Simulation summary

AlInGaBSb3As (space group Pm) was studied in PET-MAD-S 1.6 (machine-learned potential), where its longitudinal wave speed c$_{L}$ in a polycrystal equals 4.319 km/s, its S-wave velocity of the polycrystalline material equals 2.444 km/s and its θ$_{D}$ from the mean sound velocity equals 273.7 K.
Within DFT-PBEsol, CsF$_{6}$HfTl (space group P312) is found to have a second-order elastic constant C$_{33}$ of 12.50 GPa, a second-order elastic constant C$_{44}$ of 6.67 GPa, an isotropic Poisson ratio (VRH) of 0.345, a longitudinal wave speed c$_{L}$ in a polycrystal of 2.150 km/s, a S-wave velocity of the polycrystalline material of 1.045 km/s and a θ$_{D}$ from the mean sound velocity of 121.8 K.
AgSTe$_{2}$ (space group Cm) was studied in DFT (r2SCAN), where its E$_{form}$ equals 0.03 eV per atom.
Within PBE0, AlN$_{2}$Sc (space group R3m) (at 3 GPa) is found to have a computed bandgap energy of 4.91 eV.